First-principles data

## amorphous HfO$_2$ surface with an F coverage of 6.7 nm⁻², reaction Hf* + PMe3(g) → Hf(PMe3)* at a top Hf atom (originally bonded to 5 F and 1 O), surface unit cell of 1.19 nm²
r2SCAN+rVV10 results
remark: not checked against measurements; a state may be metastable; one patch of a glass that a learned potential made; the surface is metastable, as it has a lower form
reaction energy of ligand uptake: -1.38 eV